Mo2HfSe4Te2 in Cm was studied in DFT (r2SCAN) (remark: doubtful: it includes the strain energy of another functional's geometry), where its formation energy equals -0.71 eV per atom.